Calculated properties

At the r2SCAN + spin-orbit coupling level, conduction electrons in AgAlGeTe4 (space group I-4, #82) (remark: The undoped crystal's own electrons and holes change the coefficient by 10 μV/K or more up to 10¹⁸ per cm³ at 600 K and up to 10¹⁹ at 900 K, and the second set's often at heavier doping and lower temperature too. Those values hang on the gap, and on giving electrons and holes the same relaxation time. r2SCAN usually makes a gap too narrow. HSE06 gives these bands a gap of 0.88 eV) shows a Seebeck coefficient at 900 K (doping 1e+18 per cm³) of -121 μV/K, a Seebeck coefficient at 900 K (doping 1e+19 per cm³) of -304 μV/K, a Seebeck coefficient at 900 K (doping 1e+20 per cm³) of -165 μV/K and a Seebeck coefficient at 900 K (doping 1e+21 per cm³) of -82 μV/K.